LDA run on LaY2ScO6 in No. 146, -1% [11-20] uniaxial strain finished: energy relative to the unstrained cell = 0.830 meV/atom, uniaxial stress, positive in tension = -1.957 GPa